Task: estimate the GGA-PBE result for a (101̄0)-oriented VMoN₂ surface (P3̄m1, no. 164) (film 7.3 angstroms in thickness).
Answer: electronic density of states near the Fermi level (within about 0.2 eV) 0.659 states/eV per atom

Q: What does GGA-PBE give for a (110)-oriented thortveitite-type copper(II) pyrophosphate surface (film 15.6 angstroms in thickness) (remark: doubtful)?
A: The electronic density of states near the Fermi level (within about 0.2 eV) is 0.115 states/eV per atom and the spin polarization near EF is -13.87 %.

Q: What does optB88-vdW give for a (311)-oriented face-centered cubic ruthenium metal surface (film 9.2 angstroms in thickness)?
A: The electronic density of states near the Fermi level (within about 0.2 eV) is 1.425 states/eV per atom.

Q: What does GGA-PBEsol give for BaAl₄ (I4/mmm, no. 139)?
A: The electronic density of states near the Fermi level (within about 0.2 eV) is 0.269 states/eV per atom.